crystal & space group & case & theory & remark & result \\
\hline
reaction AlH3(N(CH3)3)* → AlH3* + N(CH3)3* on Al/Sc-terminated Al3Sc(111) precovered with 10.3 Sc per nm² & - & supercell area of 1.16 nm² & harmonic transition-state theory on optB88-vdW//rev-vdW-DF2 & the same calculation in rev-vdW-DF2 missed its lab check on clean surfaces' barriers; it may split as it lands; may be too fast, as any rise to the separated fragments isn't counted; further bonds break past the saddle & log10(k1/s⁻¹), forward step, T = 200 °C 8.8; log10(k1/s⁻¹), forward step, T = 300 °C 9.7; log10(k1/s⁻¹), forward step, T = 400 °C 10.4 \\
rutile-based superlattice of TiO₂ and HfO₂ layered parallel to the (110) plane & - & repeated bilayers of 1 and 3 cation planes, free of stress, Pm symmetry, axes follow the ideal rutile cell, labeled so that a ≤ b & PBEsol on r2SCAN+rVV10 geometries & not checked against measurements & mean Z*aa(Ti) 4.90 e; mean Ti BEC along b 4.90 e; mean titanium Born dynamical charge along c 6.08 e; mean Z*aa(Hf) 5.55 e; mean Hf BEC along b 5.55 e; mean hafnium Born dynamical charge along c 6.23 e \\
clean Ru(0001) & - & ordered monolayer of the thiol C11H25NS (R-SH → RS* + ½ H2, R = 11-aminoundecyl), 3.97 × 10¹⁴ molecules/cm², 1 per cell & optB88-vdW on rev-vdW-DF2 geometries & not checked against measurements & ΔE_rxn per molecule (vs uncoated surface + gas, negative if favourable) -3.41 eV \\
SiHF3 adsorbed on Ni-terminated δ-Ni2Si(100) (axes b < a < c) & - & - & rev-vdW-DF2 & this method missed its lab check; some starts fell apart, so it may be short-lived & Ead (negative = bound) -1.04 eV; ΔE_form with HF, SiH₄ and H₂ gases as the energy reference -4.95 eV \\
Li2MgIn & Fm-3m & - & RPBE & not checked against measurements & areal ballistic conductance for transport normal to the (001) plane 0.621 ×10¹⁵ S/m²; areal ballistic conductance for transport normal to the (110) plane 0.645 ×10¹⁵ S/m²; areal ballistic conductance for transport normal to the (111) plane 0.668 ×10¹⁵ S/m²; orientation-averaged ballistic conductance per unit area 0.647 ×10¹⁵ S/m² \\
a parallel bilayer of SnSe2 on HfSe2 sliding from AbC AbC to AbC BcA stacking & - & sites lettered from the bottom, anions in capitals, strained to a common lattice & rev-vdW-DF2 & not checked against measurements; sensitive to the choice of valence shells & interlayer binding energy (in AbC AbC stacking) 18.86 meV/Å²; sliding barrier (out of AbC AbC stacking) 26.55 meV per unit cell; sliding barrier per area (out of AbC AbC stacking) 2.142 meV/Å²; sliding barrier (out of AbC BcA stacking) 6.28 meV per unit cell; peak interlayer shear stress (out of AbC AbC stacking) 405 MPa \\
low-density amorphous InGaZnO₄ (4.75 g/cm³) & - & O atom (bonded to 2 In and 2 Zn; 2.84 Å from the defect) at an O vacancy holding two H (charge +2; as one H on metal and a hydroxyl; the missing O was bonded to 1 In and 3 Zn; nearest metals Zn at 1.9 Å, In at 1.9 Å, Zn at 2.0 Å, Zn at 3.1 Å and Zn at 3.2 Å) & LAK on r2SCAN geometries & such values missed their lab check; a learned potential made the glass & ¹⁷O NMR quadrupolar coupling parameter C_Q 1.96 MHz \\
otherwise hydrogen-covered silicon (110) face & - & band of the umbrella of SiH3 bonded to Ge (2 modes per cell) at the reacting site after the step Si2H6(g) → SiH3* + SiH3* (at two bonded surface atoms (bare Ge and bare Ge)), 1.3 nm² surface cell & DFT-PBEsol & the product may have lower forms & intensity-weighted mean harmonic frequency 802 cm⁻¹ \\
P-covered Ni(111) surface (atomic P adlayer) & - & supercell area of 0.85 nm² & RPBE//rev-vdW-DF2 & not checked against measurements & ΔEf per adsorbate at 1.2 nm^-2 vs. PH₃(g) and H₂(g), mean -1.16 eV; ΔEf per adsorbate at 4.7 nm^-2 vs. PH₃(g) and H₂(g), mean -1.11 eV; ΔEf per adsorbate at 7.1 nm^-2 vs. PH₃(g) and H₂(g), mean -1.00 eV; ΔEf per adsorbate at 9.4 nm^-2 vs. PH₃(g) and H₂(g), mean -0.86 eV; ΔEf per adsorbate at 11.8 nm^-2 vs. PH₃(g) and H₂(g), mean -0.74 eV; ΔEf per adsorbate at 14.2 nm^-2 vs. PH₃(g) and H₂(g), mean -0.60 eV \\
free-standing (01-11) film of 6 cation layers cut from hexagonal (P-3m1) La2O3 & - & 5 H₂O adsorbed per side per 55 Å², (2×1) surface unit cell, indices of the 3.9 × 3.9 × 6.1 Å bulk cell & one-shot HSE06 on r2SCAN+rVV10 orbitals and geometries & this method missed its lab check; sensitive to the arrangement of H; the k-mesh can miss a band edge & ionization energy (IE) from the bulk VBM to the mean vacuum level of the two faces 6.60 eV \\
freestanding anatase (I41/amd) TiO₂ (100) slab with 8 cation layers & - & bare surfaces & one-shot HSE06 on r2SCAN+rVV10 orbitals and geometries & not checked against measurements; the k-mesh can miss a band edge & E_vac − E_VBM averaged over both surfaces 8.07 eV \\
gaseous Ir(acac)(C4H6)⁻ & - & doublet, anion of: (acetylacetonato)(butadiene)iridium & ωB97X-D3(BJ) & - & iridium–oxygen distance (centre to ligand) 2.018 Å; min. Ir-C distance (centre to ligand) 2.057 Å; longest Ir–C distance from the central atom to a ligand 2.101 Å; C4H6-Ir-O angle 135 degrees; ∠O–Ir–O 90 ° \\
initially bare Si0.5Ge0.5(100), with buckled dimers (p(2×2)), after adsorbing 6.5 Br per nm² & - & 1.23 nm² cell & r2SCAN+rVV10 & from a provisional projection; one random arrangement of the alloy & ⟨ICOHP⟩ of Br–Ge bonds, added Br bound to 1 Ge -5.82 eV; mean ICOBI per Br–Ge bond, added Br with 1 Ge neighbours 0.92 \\
CH₃C(N)(O)N* dissociation to CH₃C(O)N* + N* at the (111) surface of copper & - & - & RPBE//rev-vdW-DF2 & not checked against measurements & energy change of the surface reaction, each species adsorbed on its own -1.38 eV \\
BCl₃ adsorbed on the Mo(110) surface & - & - & RPBE//rev-vdW-DF2 & the same calculation in rev-vdW-DF2 missed its lab check on binding energies & ΔG_ads (harmonic approximation, 200 °C, 10 Pa) 0.28 eV; ΔG_ads (harmonic approximation, 300 °C, 10 Pa) 0.53 eV; ΔG_ads (harmonic approximation, 400 °C, 10 Pa) 0.78 eV \\
reaction O₂* → 2 O* on Si-terminated Mo₃Si(110) & - & - & optB88-vdW//rev-vdW-DF2 & not checked against measurements & energy change of the surface reaction, each species adsorbed on its own -3.71 eV \\